According to r2SCAN (Freysoldt), threefold-coordinated oxygen vacancy adjacent to Sc in polar HfO2 at Δμ(O) = −3.8 eV (remark: Fermi level 2 eV below the conduction edge) has a ΔE_f of 2.09 eV.